Calculated properties

bare Cu(111), RuO4 adsorbed on a full inhibitor layer of butylamine (bound by BuNH2 → C4H10N* + ½ H2; 6.1 per nm²), 1.48 nm² cell / transition-state theory on r2SCAN+rVV10 (remark: not checked against measurements; it binds more strongly between the inhibitors; the adsorbed precursor is ionized, so this holds only at about one per cell; with estimated vibrations) / Arrhenius activation energy of molecular desorption (250 °C) 0.74 eV / log10 of the prefactor of molecular desorption in s⁻¹ (250 °C) 15.4 / log10 of the rate constant of molecular desorption in s⁻¹ (150 °C) 6.6 / log10 of the rate constant of molecular desorption in s⁻¹ (250 °C) 8.3 / log10 of the rate constant of molecular desorption in s⁻¹ (350 °C) 9.4
reaction Ir(hfac)(CO)2* + H* → Ir(CO)2* + Hhfac* on Ir(111), Hhfac: hexafluoroacetylacetone (enol), hfac: hexafluoroacetylacetonate / rev-vdW-DF2 (remark: the saddle is only one stage's, and another may be higher; DFT didn't follow the whole path) / Ir-O distance in the transition state (breaking bond) 2.23 Å / O-H distance in the transition state (forming bond) 1.45 Å / magnitude of the transition state's imaginary frequency (rigid slab) 858 cm-1 / net Bader charge on the adsorbate in the transition state -0.58 e / zero-point correction to the forward barrier -0.06 eV
dehydrated amorphous SiO2 surface exposing strained silicon atoms and bearing 1.4 free OH groups per square nanometer, Hf atom (in HfI4; bonded to 4 I, and to O of the surface) of reacted HfI4 (inserted into a surface Si-O bond), areal coverage of 0.69 per square nanometer / r2SCAN on r2SCAN+rVV10 geometries (remark: one small patch, and a learned potential made the glass; the surface is metastable, as it has a lower form; other products may be lower) / Bader charge of Hf (ground state) 2.13 e / Bader charge of Hf (with the core hole, counting its charge) 1.95 e / adsorbate's gain of Bader electrons with the core hole (which overstates the charge transfer) 0.24
bare β-Si3N4(0001), surface N atom (bonded to H and 2 Si; 0.3 Å below the adsorbate-free surface's top heavy atom) beside reacted H2O (split into OH (on Si) and H (on N)), coverage 0.67 per nm² / r2SCAN+rVV10 (remark: the surface is metastable, as it has a lower form; other products may be lower) / bond length N-H 1.01 Å / bond length N-Si 1.71 Å
second transition state in the aqueous cleavage of the Si-N bond of Si(NHSiH3)3-NH2 (a cluster model of silicon nitride) by HF2⁻ with NH4⁺, 3 further explicit waters, etchant at 1 mol/L, its parts already together, associative path; at this point: Si-N breaks / B3LYP-D4/C-PCM / Si-N distance (bond to the leaving group) 2.794 Å / magnitude of the imaginary frequency 91 cm-1
amorphous In-Ga-Zn-O (In:Ga:Zn = 1:1:4), Zn atom (bonded to 4 O; 3.30 Å from the defect) at an O vacancy holding one H (charge -1; as H on metal; the missing O was bonded to 4 Zn; nearest metals Zn at 1.1 Å, Zn at 1.6 Å, Zn at 2.2 Å, Zn at 3.2 Å and Zn at 3.3 Å) / r2SCAN meta-GGA (remark: such values missed their lab check; a learned potential made the glass; metals trap two of the electrons, and in HSE06 such forms are almost never as stable as charge +1; includes a lasting rearrangement of the glass) / quadrupole coupling C_Q of ⁶⁷Zn -12.2 MHz / field-gradient asymmetry η 0.10
bare Ru(0001), reaction C6H15O3Si* + H2O → Si(nPr)(OMe)3 + OH* at a full inhibitor layer of trimethoxy(propyl)silane (bound by Si(nPr)(OMe)3 → SiC6H15O3* + ½ H2; 1.9 per nm²), 1.57 nm² cell, gas at 10 Pa / transition-state theory on optB88-vdW//r2SCAN+rVV10 (remark: r2SCAN+rVV10 missed its lab check on layers' densities and losses; the loss may only thin the layer) / log10 of the net rate per site in s⁻¹, ignoring competing reactions (150 °C) -7.3 / log10 of the net rate per site in s⁻¹, ignoring competing reactions (250 °C) -5.9 / log10 of the net rate per site in s⁻¹, ignoring competing reactions (350 °C) -4.9 / log10 of the net rate per site in s⁻¹, ignoring competing reactions (450 °C) -4.1
alpha-Al2O3, Sc_Al defect / r2SCAN meta-GGA / distance from the Sc atom to its nearest neighbour, O (charge 0) 1.98 Å / displacement of the Sc atom from the lattice site (charge 0) 0.11 Å / distance from the Sc atom to its nearest neighbour, O (charge -1) 2.04 Å / displacement of the Sc atom from the lattice site (charge -1) 0.18 Å
product complex of the gas-phase silylation Ni(CH2CHCH2)Cp + SiH4 → Ni(CH2CHCH2)(SiH3) + CpH, S = 0 / ωB97X-D3(BJ) / H-C distance (bond that the reaction forms) 1.10 Å / H-C Mayer bond order (bond that the reaction forms) 0.93
the reaction CH3F* → CH3* + F* on Si-terminated NbSi2(10-12) / optB88-vdW//rev-vdW-DF2 (remark: the same calculation in rev-vdW-DF2 missed its lab check; a structure isn't fully relaxed) / activation barrier from the adsorbed reactant 0.73 eV / energy of the transition state relative to the gas-phase reactant 0.47 eV
InGaZnO4 in a low-density amorphous state at 5.24 g/cm³, Ga atom (bonded to 4 O; 3.10 Å from the defect) at an O vacancy (charge +2; the missing O was bonded to 2 Ga and 1 Zn; nearest metals Zn at 2.8 Å, Ga at 3.0 Å, Ga at 3.1 Å, Ga at 3.1 Å and Zn at 3.1 Å) / LAK on r2SCAN geometries (remark: such values missed their lab check; a learned potential made the glass; includes a lasting rearrangement of the glass; the sign means little, as η is near 1) / quadrupole coupling C_Q of ⁷¹Ga 14.0 MHz
freestanding ZrO2 membrane with (111) faces and 4 cation layers, derived from the cubic Fm-3m polymorph, uncovered surfaces, symmetry kept fixed / r2SCAN+rVV10 (remark: not checked against measurements) / energy of the crystal that it was cut from relative to the bulk monoclinic (P21/c) phase 138.1 meV per cation
cassiterite (SnO2), (V_Sn–V_O) defect complex, charge -2, atom: Sn with 6 O at 1.94 to 2.16 Å, 3.0 Å from the defect / HSE06 ΔSCF on r2SCAN geometries (remark: such values missed their lab check, which had only other elements) / core-level Sn 3d binding-energy shift (relative to the perfect crystal) -1.50 eV
amorphous In-Ga-Zn-O (In:Ga:Zn = 3:1:1), In atom (bonded to 6 O; 3.12 Å from the defect) at interstitial H (charge +1; as a hydroxyl; nearest metals In at 2.5 Å, Zn at 2.6 Å, In at 2.8 Å, In at 2.8 Å and Zn at 2.8 Å) / r2SCAN meta-GGA (remark: such values missed their lab check, which had only other elements; a learned potential made the glass; includes a lasting rearrangement of the glass) / quadrupole coupling C_Q of ¹¹⁵In -116 MHz / field-gradient asymmetry η 0.35
loss of one H atom from adsorbed CH3CH2CH3 to the Al/Sc-terminated Al3Sc(111) surface, leaving CH3CH2CH2* and H* / rev-vdW-DF2 / C-H distance in the transition state (breaking bond) 1.77 Å / magnitude of the transition state's imaginary frequency (rigid slab) 570 cm-1 / net Bader charge on the adsorbate in the transition state -0.91 e / zero-point correction to the forward barrier -0.22 eV
gaseous Ta(NEt2)2, name: bis(diethylamido)tantalum / ωB97M-V//ωB97X-D3(BJ) (remark: not checked against measurements) / vertical ionization energy 5.71 eV
a-Ga-Zn-O (Ga:Zn = 1:5) containing an H_i defect, charge +1, hydroxyl O bonded to Zn at 1.94, 2.08 and 2.12 Å, next O at 2.48 Å from H / r2SCAN meta-GGA (remark: a learned potential made the glass; this method's wavenumbers just missed their lab check) / harmonic O-H stretch wavenumber 3706 cm-1 / O-H bond length 0.967 Å / Bader charge of H 0.57 e
an isolated pair of neutral F and Se atoms, lowest electronic state found, relative to the separate atoms / scalar-relativistic CCSD(T) (remark: not checked against measurements) / interaction energy (0.45 Å apart) 847.5 eV / interaction energy (0.5 Å apart) 623.8 eV / interaction energy (0.6 Å apart) 360.9 eV / interaction energy (0.7 Å apart) 216.4 eV / interaction energy (0.8 Å apart) 126.0 eV / interaction energy (0.9 Å apart) 71.14 eV
wz-AlN:Mg,Ti with 8.33% Mg and 8.33% Ti as percentages of all cation sites, (0001) monodomain film, in-plane biaxial strain 0%, a single quasi-random Al40Mg4Ti4N48 configuration / r2SCAN+rVV10 (remark: not checked against measurements) / piezoelectric constant e33 1.83 C/m² / piezoelectric constant e31 -0.60 C/m² / piezoelectric constant e15 -0.27 C/m² / piezoelectric constant e31,f of a clamped film -1.28 C/m²
BCl3 on Mo(321) / detailed balance with unit sticking on rev-vdW-DF2 (remark: this method missed its lab check on binding energies; some starts fell apart, so it may be short-lived) / log10 of the desorption rate constant in s⁻¹ (200 °C) -8.2 / log10 of the desorption rate constant in s⁻¹ (300 °C) -4.0 / log10 of the desorption rate constant in s⁻¹ (400 °C) -1.0
C2H6* dissociation to 2 CH3* on the N/Ti termination of TiN(100) / optB88-vdW//rev-vdW-DF2 (remark: not checked against measurements) / reaction energy (each species adsorbed separately) 0.69 eV
[Ti(OH)(H2O)5]3+ (solvent: water), singlet octahedral complex / B3LYP-D4/C-PCM with no outer waters / bond length from Ti to hydroxide 1.706 Å / shortest bond length from Ti to water 2.013 Å / longest bond length from Ti to water 2.079 Å
monoclinic (P21/c) HfO2 with La on 6.25% of the cation sites, Sc on 6.25% of the cation sites and compensating vacancies on 3.12% of the O sites, stress-free, one quasi-random Hf28La2Sc2O62 cell / HSE06 on r2SCAN+rVV10 geometries (remark: not checked against measurements) / theoretical band gap (counting any defect levels) 5.62 eV
CH3C(C)CH2 on the Al-terminated (110) surface of Al3Ti / RPBE//rev-vdW-DF2 (remark: the same calculation in rev-vdW-DF2 missed its lab check) / formation energy (against CH4(g) and H2(g)) 5.14 eV
reaction Mo((CH3)3CN)2(N(CH3)2)2(NH3)* → Mo((CH3)3CN)2(N(CH3)2)(NH3)* + N(CH3)2* on Mo/N-terminated β-Mo2N(001) / optB88-vdW//rev-vdW-DF2 (remark: this method puts whole depositions too far uphill; the program warned about an electronic state) / reaction energy (each species adsorbed separately) -0.42 eV
vanadium on W's site beside a vacancy of S in free-standing monolayer 2H-WS2 / r2SCAN+rVV10 with spin–orbit coupling (remark: such values missed their lab check) / transition level above valence band (0/-1) 0.45 eV / transition level below conduction band (0/-1) 1.26 eV / transition level relative to the vacuum level (0/-1) -5.28 eV / transition level above valence band (-1/-2) 2.37 eV / transition level below conduction band (-1/-2) -0.66 eV / transition level relative to the vacuum level (-1/-2) -3.35 eV
polar orthorhombic (Pca21) ZrO2 with Y on 12.5% of the cation sites and Ta on 12.5% of the cation sites, stress-free, one quasi-random Zr24Y4Ta4O64 cell, single domain, axis 1 the long one and 3 along the polarization as counted from fluorite / DFT-LDA (remark: not checked against measurements) / piezoelectric constant d33 -4.1 pm/V / piezoelectric constant d31 -1.2 pm/V / piezoelectric constant d32 -2.4 pm/V / piezoelectric constant d15 -2.0 pm/V / piezoelectric constant d24 9.7 pm/V / piezoelectric constant d33,f of a clamped film (along c) -5.36 pm/V
free-standing HfO2 slab (parent phase: non-polar orthorhombic Pbcn, orientation: (001), cation layers: 6), hkl in the 4.9 × 5.7 × 5.2 Å cell setting, 2 H2O/28 Å² adsorbed on each face / r2SCAN+rVV10 (remark: not checked against measurements) / spacing between cation layers 1 and 2 (counted from the surface, mean of both faces) 2.609 Å / spacing between cation layers 2 and 3 (counted from the surface, mean of both faces) 2.599 Å / spacing between cation layers 3 and 4 (counted from the surface, mean of both faces) 2.603 Å
gaseous GeH3(NMe2), name: (dimethylamino)germane / B2GP-PLYP-D3(BJ)//ωB97X-D3(BJ) (remark: not checked against measurements) / vertical ionization energy 8.33 eV / adiabatic ionization energy 7.71 eV
LaIr3B2 (P6/mmm, no. 191), r²SCAN geometry / LAK + Boltzmann transport with a constant mean free path (remark: not checked against measurements) / transverse orbital magnetoresistance Δρ/ρ (averaged over three axes, with field times mean free path at 100 T nm) 1.4 % / transverse orbital magnetoresistance Δρ/ρ (averaged over three axes, with field times mean free path at 1000 T nm) 53 % / longitudinal orbital magnetoresistance Δρ/ρ (averaged over three axes, with field times mean free path at 100 T nm) 0.45 % / longitudinal orbital magnetoresistance Δρ/ρ (averaged over three axes, with field times mean free path at 1000 T nm) 8.4 %
silylation channel of the gas-phase Ta(CH3)3Cl2 + SiH4 reaction leading to Ta(SiH3)(CH3)3Cl + HCl / PW6B95-D3(BJ)//ωB97X-D3(BJ) (remark: not checked against measurements) / activation enthalpy at 298 K (from separated reactants, singlet path) 181.1 kJ/mol
RhIn3 (P4_2/mnm, no. 136), r²SCAN geometry / HSE06 hybrid DFT / ballistic conductance per area (across the (001) plane) 0.205 ×10¹⁵ S/m² / ballistic conductance per area (across the (100) plane) 0.170 ×10¹⁵ S/m² / ballistic conductance per area (across the (110) plane) 0.160 ×10¹⁵ S/m² / ballistic conductance per area (across the (101) plane) 0.181 ×10¹⁵ S/m² / ballistic conductance per area (across the (111) plane) 0.177 ×10¹⁵ S/m²